Computed values

Mn2W (space group I4/mmm, tetragonal) was studied in DFT (LDA), where its density of states within about 0.4 eV of the Fermi level equals 1.506 states/eV per atom, its spin polarisation near the Fermi level equals 36.45 % and its largest spin moment on one atom equals 1.611 μB.
Y6Pd2LiZn3 (space group I4mm, tetragonal) was studied in GAM, where its density of states within about 0.4 eV of the Fermi level equals 0.854 states/eV per atom.
HfSn4Se9Te (space group P3m1) (on the lattice of HfPt4Se9Te) was studied in BEEF-vdW, where its density of states within about 0.4 eV of the Fermi level equals 0.121 states/eV per atom.
Within r²SCAN+SOC, Ge2Sn2Si3C (space group Amm2, orthorhombic) is found to have a density of states within about 0.4 eV of the Fermi level of 0.081 states/eV per atom.
B7N6Sb (space group R3m, rhombohedral) was studied in DFT (LDA), where its density of states within about 0.4 eV of the Fermi level equals 0.064 states/eV per atom.
Within DFT-HSE06, Ni5AuSn6 (space group R-3, rhombohedral) (pressure: 12 GPa) is found to have a density of states within about 0.4 eV of the Fermi level of 0.329 states/eV per atom.
Within DFT (LDA), Cu3Sn (space group Pm-3m) is found to have a density of states within about 0.4 eV of the Fermi level of 0.285 states/eV per atom.
Within DFT-PBEsol, Al4N3As (space group Cm) is found to have a density of states within about 0.4 eV of the Fermi level of 0.056 states/eV per atom and a highest zone-centre vibration of the computed cell of 624.4 cm⁻¹.